Calculated properties

We ran r²SCAN on tetragonal Ta2CN [P4/mmm, No. 123] and found that its interband ε2 at 0.5 eV is 61, its interband ε2 at 0.75 eV is 39, its interband ε2 at 1 eV is 23, its interband ε2 at 1.25 eV is 19, its interband ε2 at 1.5 eV is 17 and its interband ε2 at 2 eV is 7.2. We ran r²SCAN on cubic RuCoNbSc [F-43m, No. 216] and found that its interband ε2 at 0.5 eV is 71, its interband ε2 at 0.75 eV is 41, its interband ε2 at 1 eV is 24, its interband ε2 at 1.25 eV is 25, its interband ε2 at 1.5 eV is 23 and its interband ε2 at 2 eV is 24.